## Ca2In8Ga (space group P4/mmm), neutral C interstitial, 33-atom cell, from the pure elements
r2SCAN results
ΔE_f: 2.31 eV

## NbMo₃S₄Se₄ (space group P6̄m2), I substituting for Se (ISe) (next to 3 Nb), 1 in every 16 substituted
r2SCAN+D3(BJ) results
a-axis length: 3.278 Å
length of lattice vector c: 25.37 Å
average distance from the impurity site to the 3 nearest atoms: 2.807 Å
relative change in volume per atom: 1.164 %

## MgScZr2 (space group Pmm2)
r2SCAN results
DOS near E_F (about ±0.4 eV): 1.040 states/eV per atom

## ordered AgTe₀.₅S₀.₅ (100) surface (space group Cmc2₁), 11.1 Å slab
HSE06 results
theoretical minimum direct energy gap: 1.098 eV

## CrNi₂Rh (space group P4/mmm)
PBEsol results
total magnetic moment per atom: 0.35 μB/atom

## Ba4AgZn (space group P4/mmm)
LDA results
remark: doubtful: it includes the strain energy of another functional's geometry
heat of formation: 0.05 eV/atom

## Hg2NiTeO6 (space group R-3), neutral Te-on-Hg antisite, 40-atom cell, from the pure elements
HSE06 results
remark: not the ground state; doubtful: it includes the strain energy of another functional's geometry
ΔE_f: 0.54 eV

## NiCu (101̄0) surface (space group P6₃/mmc), 8.6 Å slab
r2SCAN results
total magnetic moment per atom: 0.22 μB/atom